transition-state theory on r2SCAN+rVV10 run on bare Mo(110), reaction SiMe3Cl → SiC3H9* + Cl* (SiMe3Cl = chlorotrimethylsilane), 1.12 nm² cell, gas at 10 Pa (remark: this method missed its lab check on sticking probabilities; with estimated vibrations) finished: log10 of the net rate per site in s⁻¹, ignoring competing reactions (150 °C) = 4.3, log10 of the net rate per site in s⁻¹, ignoring competing reactions (250 °C) = 3.8, log10 of the net rate per site in s⁻¹, ignoring competing reactions (350 °C) = 3.3, log10 of the net rate per site in s⁻¹, ignoring competing reactions (450 °C) = 3.0
HSE06 + Boltzmann transport with a constant relaxation time run on Zr2CS MAX phase (P63/mmc), r2SCAN structure (remark: the same calculation in r2SCAN missed its lab check on Hall coefficients for a constant mean free path; so anisotropic that a polycrystal's value can lie far from the mean) finished: ordinary weak-field Hall coefficient at 295 K (negative if electron-like) (field along a) = -21.9 ×10⁻¹⁰ m³/C, ordinary weak-field Hall coefficient at 295 K (negative if electron-like) (field along c) = -9.07 ×10⁻¹⁰ m³/C, ordinary weak-field Hall coefficient at 295 K (negative if electron-like) (averaged over directions) = -17.7 ×10⁻¹⁰ m³/C
r2SCAN+rVV10 run on adsorbed SiH2 on the hydroxylated (-111) surface of monoclinic HfO2, with 2.3 terminal and 2.3 bridging OH groups per nm², coverage 0.76 per nm², intact finished: net Bader charge on the adsorbate = 0.26 e, vacuum level shift on adsorption = 0.07 eV
PBEsol run on clean W(110), band of the in-plane vibration of H bonded to three W (the lower in wavenumber of 2 such; 2 modes per cell) at the reacting site after the step H2 → H* + H* (H2 dissociates at a bond to H), 1.1 nm² cell (remark: such values missed their lab check in r2SCAN+rVV10; the product may have lower forms) finished: harmonic wavenumber (intensity-weighted mean) = 795 cm-1
rev-vdW-DF2 run on surface reaction CH2NCH_ads → CH2N_ads + CH_ads on tetragonal WSi2(112), Si termination (remark: the barrier may be too low, as DFT didn't follow the whole path) finished: C-N distance in the transition state (breaking bond) = 2.29 Å, magnitude of the transition state's imaginary frequency (rigid slab) = 163 cm-1, net Bader charge on the adsorbate in the transition state = -2.87 e, zero-point correction to the forward barrier = -0.08 eV
r2SCAN+rVV10 run on amorphous carbon-doped silicon oxide (SiCOH) with a methyl/Si molar ratio of two thirds (represented by Si27C18O45H54), reaction Si-O + H2S → Si-SH + H-O of one molecule with one Si-O bond, at one 1.64 Å bond picked for a low product, with the attacked Si bonded to 3 O and 1 C, and the leaving O to 2 Si at an angle of 134° to the bond (remark: barely checked against measurements; the glass is a bond-switching model; probably about 0.2 eV too low, to judge by coupled cluster on molecules) finished: activation barrier (from the molecule's lowest state beside the bond) = 2.02 eV
B2GP-PLYP-D3(BJ)//ωB97X-D3(BJ) run on gas-phase dissociation GeCl3(SMe) → GeCl3 + SMe (remark: not checked against measurements) finished: bond dissociation energy at 0 K = 3.08 eV
HSE06 on r2SCAN geometries run on interstitial Sb in OSG (SiCOH) (a quarter of bridging linkages CH2), charge -1, Fermi level at mid-gap, mean over cells' lowest sites (remark: not checked against measurements; the glass is a bond-switching model) finished: solution energy (against a free Sb atom) = 1.24 eV